First-principles data

Task: estimate the SevenNet-0 (machine-learned potential) result for N4Nb3Zr [P-6m2].
Answer: elastic stiffness c44 128.2 GPa, VRH Poisson's ratio 0.357, longitudinal wave speed cL in a polycrystal 7.417 km s⁻¹, transverse acoustic velocity vT in polycrystalline form 3.494 km s⁻¹ and θD from elastic constants 523.2 K

Task: estimate the PBEsol+SOC result for NbP [P-6m2].
Answer: DOS within ~0.2 eV of EF 0.292 states/eV per atom and average electron speed at the Fermi level 3.005 10⁵ m/s